{"compound": "C₁₆H₂₀Cl₂FeMnN₆O₂", "space_group": "P1̄, #2", "system": "(012̄)-oriented surface, terminated by HN over half a plane of H, CH and C₃H", "method": "r2SCAN+rVV10", "surface energy [J/m2]": 0.24}
{"compound": "K2(OH)Br", "space_group": "P21/m", "system": "(100) surface, ending in O over 2 K", "method": "r2SCAN", "surface energy [J/m2]": 0.22}
{"compound": "CaZn7O8", "space_group": "P3m1", "system": "(11-20) surface, ending in half a plane of Zn4O2 over O", "method": "r2SCAN", "surface energy [J/m2]": 0.93}
{"compound": "NASICON-type BaZr₄(PO₄)₆", "system": "(101̄4)-oriented surface, terminated by O over Zr₂O₂", "method": "r2SCAN", "surface energy [J/m2]": 1.11}
{"compound": "Sr₂Ni(PO₄)₂", "space_group": "P2₁/c, #14", "system": "(100)-oriented surface, terminated by half a plane of Sr₂O₂ over PO", "method": "r2SCAN+U", "surface energy [J/m2]": 0.85}
{"compound": "Mg₅ZrPd₆", "space_group": "Immm, #71", "system": "(011)-oriented surface, terminated by half a plane of Mg over Pd, Mg, Pd, Mg, Pd and Zr", "method": "r2SCAN", "surface energy [J/m2]": 1.33}
{"compound": "MnInCr₄S₈", "space_group": "F4̄3m, #216", "system": "(110)-oriented surface, terminated by half a plane of S over Cr, half a plane of S and MnInCr₂S₄", "method": "r2SCAN", "surface energy [J/m2]": 0.89}
{"compound": "Mg₃MnH₇", "space_group": "P6₃/mmc, #194", "system": "(112̄0)-oriented surface, terminated by half a plane of H over Mg₃MnH₃", "method": "r2SCAN", "surface energy [J/m2]": 0.70}
{"compound": "W₃Al₈", "space_group": "C2/m, #12", "system": "(401)-oriented surface, terminated by W₃Al₈ over W₃Al₈", "method": "r2SCAN", "surface energy [J/m2]": 2.29}
{"compound": "ZrCo4Zn", "space_group": "F-43m", "system": "(100) surface, ending in half a plane of Zn over 2 Co", "method": "r2SCAN", "surface energy [J/m2]": 2.22}
{"compound": "CoC₈O₄F₄·4H₂O", "space_group": "P1̄, #2", "system": "(101)-oriented surface, terminated by H (out of OH) over O (out of OH) and H", "method": "r2SCAN+U+rVV10", "surface energy [J/m2]": 0.20}
{"compound": "PtIn", "space_group": "C2/m, #12", "system": "(511̄)-oriented surface, terminated by PtIn₂ over Pt", "method": "r2SCAN", "surface energy [J/m2]": 1.11}
{"compound": "Sc₄Bi₂O", "space_group": "I4/mmm, #139", "system": "(001)-oriented surface, terminated by Sc over Bi", "method": "r2SCAN", "surface energy [J/m2]": 0.52}
{"compound": "PrSc₃(BO₃)₄ (praseodymium scandium borate)", "space_group": "C2/c, #15", "system": "(111̄)-oriented surface, terminated by 3 O over ScO", "method": "r2SCAN", "surface energy [J/m2]": 0.92}
{"compound": "NdAu3Al7", "space_group": "R-3c", "system": "(10-11) surface, ending in half a plane of AuAl over Al, Al, AuAl and Nd", "method": "r2SCAN", "surface energy [J/m2]": 1.41}
{"compound": "monoclinic sodium metathioantimonite", "space_group": "C2/c, #15", "system": "(001)-oriented surface, terminated by NaSbS₂ over NaSbS₂", "method": "r2SCAN", "surface energy [J/m2]": 0.23}